First-principles data

Q: What does r2SCAN+rVV10 give for the reaction Si-O + HCl → Si-Cl + H-O of one molecule with one Si-O bond in densified amorphous SiO2 (at one 1.62 Å bond picked as typical, with the attacked Si bonded to 4 O, and the leaving O to 2 Si at an angle of 137° to the bond, at the transition state) (remark: the glass is a bond-switching model; the highest of 2 saddles)?
A: The Bader charge on the attacked Si atom is 3.21 e, the Bader charge of the leaving oxygen is -1.51 e, the QTAIM charge of the molecule's Cl atom is -0.74 e and the Bader charge on the transferred H atom is 0.67 e.

Q: What does r2SCAN+rVV10 give for the reaction Si-C + H2 → Si-H + H-C of one molecule with one Si-C bond in hydrogenated amorphous silicon carbonitride (SiCN:H) with 21% H (modelled as Si46N32C26H28) (at one 1.96 Å bond picked as typical, with the attacked Si bonded to 3 N and 1 C, and the leaving C to 4 Si at angles of 111°, 122° and 127° to the bond, in the product) (remark: the glass is a bond-switching model)?
A: The Bader charge on the attacked Si atom is 2.96 e, the Bader charge of the leaving carbon is -2.08 e, the AIM charge on the attacking hydrogen atom from the reactant molecule is -0.67 e and the Bader charge on the transferred H atom is -0.03 e.